Calculated properties

r²SCAN+rVV10 run on InSn7As2 (P1) finished: volume per atom = 33 Å3/atom